Computed values

[rev-vdW-DF2] Ca1 Mg1 S2 (001) [#63], 13.7 Å thick layer (remark: doubtful: it includes the strain energy of another functional's geometry): surface energy per unit area = 0.48 J m-2
[r²SCAN] Au1 Ga3 Ge2 La3 (10-10) [#189], 12.6 Å thick layer: surface energy per unit area = 0.75 J m-2
[PET-MAD-S 1.6 (machine-learned potential)] RuB [I41md], (110) surface, 7.0 Å film: surface energy per unit area = 3.13 J m-2
[GGA-PBEsol] Au3 Ga1 In1 Sb1 (001) [#11], 8.1 Å thick layer: surface energy per unit area = 0.70 J m-2
[r2SCAN+SOC] Ba1 Ca2 Sn1 (001) [#63], 18.0 Å thick layer: surface energy per unit area = 0.62 J m-2
[PET-OMAD-S (machine-learned potential)] Pd1 Sr2 (101) [#140], 7.6 Å thick layer (remark: doubtful: the cell's symmetry or starting geometry may have kept it from a lower structure): surface energy per unit area = 0.42 J m-2
[HSE] Ta5W [P4/mmm], (110) surface, 4.6 Å film (remark: doubtful: it includes the strain energy of another functional's geometry): surface energy per unit area = 2.80 J m-2
[LDA] Al4 Ni1 Si2 Y2 (001) [#139], 9.5 Å thick layer (remark: doubtful: it includes the strain energy of another functional's geometry): surface energy per unit area = 1.36 J m-2